Calculations on the etch step (*O)3SiCl + HCl(g) → (*O)2SiCl2 + *OH (HCl breaking the Si-O back bond) on α-cristobalite SiO2(101) at a single-silanol coverage of 4.9 groups/nm² (1.63 nm² slab model) with transition-state theory on r2SCAN+rVV10 (remark: this method missed its lab check on barriers) yield a log10 of the forward rate per vacant site (s⁻¹) from the gas at a reactant partial pressure of 1 Torr and 25 °C of -22.6, a log10 of the forward rate per vacant site (s⁻¹) from the gas at a reactant partial pressure of 1 Torr and 250 °C of -12.1, a log10 of the forward rate per vacant site (s⁻¹) from the gas at a reactant partial pressure of 1 Torr and 600 °C of -6.3, a log10(k/s⁻¹) for barrier crossing from the adsorbed state at 25 °C of -18.0, a log10(k/s⁻¹) for barrier crossing from the adsorbed state at 250 °C of -5.2 and a log10(k/s⁻¹) for barrier crossing from the adsorbed state at 600 °C of 1.6.